Calculated properties

Within SevenNet-0 (machine-learned potential), Ir2CoAl3 in C2/m (remark: without LO-TO splitting) is found to have a highest Γ-point phonon frequency of 370 cm⁻¹.

Within PBE, Si2Bi2O in I4/mmm, No. 139 (remark: without LO-TO splitting) is found to have a highest Γ-point phonon frequency of 892 cm⁻¹.

Within PBE, half-Heusler NiTiGe (remark: without LO-TO splitting) is found to have a highest Γ-point phonon frequency of 275 cm⁻¹.

Cd3SeTe2 in P3m1, No. 156 was studied in vdW-DF2 (remark: without LO-TO splitting), where its highest Γ-point phonon frequency equals 161 cm⁻¹.

Within PBE, CsCl-type ruthenium aluminide (+3% equibiaxial strain in (001)) (remark: without LO-TO splitting) is found to have a highest Γ-point phonon frequency of 292 cm⁻¹.

In2NAs in P-4m2, No. 115 was studied in MACE-MPA-0 (machine-learned potential) (remark: without LO-TO splitting), where its highest Γ-point phonon frequency equals 384 cm⁻¹.

Within PET-OMat-S (machine-learned potential), Co3LaBa2O7 in Pmmm, No. 47 (remark: without LO-TO splitting) is found to have a highest Γ-point phonon frequency of 588 cm⁻¹.

Within GFN1-xTB (tight binding), Ga5P4Sb in I-4 (remark: without LO-TO splitting) is found to have a highest Γ-point phonon frequency of 337 cm⁻¹.